Q: What does DFT-PBEsol give for the band of the O-H stretch of OH bonded to Ru and Si (one mode per cell) at the reacting site before the step O-Ru(C5H5)* + HCOOH → O-Ru(O2CH)* + CpH (earlier: RuCp2 binds at O-H and loses Cp as CpH) on hydroxylated (101) face of α-cristobalite SiO2 with 4.9 OH nm⁻² present as single silanols (1.6 nm² cell) (remark: not checked against measurements; rough, from few k-points)?
A: The infrared band strength per cell, summed over the two in-plane axes is 73 km/mol.